Computed values

Q: What does r2SCAN give for an In atom (neighbours O at 2.05, 2.06, 2.10, 2.21 and 2.22 Å; nearest metal Ga at 3.30 Å; 6.01 Å from the defect) at an O vacancy holding one H (charge 0; as H on metal; the missing O was bonded to 2 In and 1 Ga; nearest metals In at 2.0 Å, In at 2.1 Å, Ga at 2.2 Å, Ga at 3.4 Å and In at 3.5 Å) in amorphous InGaZnO4 (cooled at 270 K/ps) (remark: a learned potential made the glass; the structure isn't a minimum in HSE06; this form is never the stable one in HSE06)?
A: The net s spin on the atom (in its PAW sphere) is 0.001 electrons, the net p spin on the atom (in its PAW sphere) is 0.002 electrons and the net d spin on the atom (in its PAW sphere) is 0.001 electrons.